Simulation summary

La2Sc4InGa5 in I4/mmm
functional: LDA
remark: doubtful: it includes the strain energy of another functional's geometry
alloy formation enthalpy from the P4/mmm parent compounds LaSc2In3 and LaSc2Ga3: 12.37 meV per atom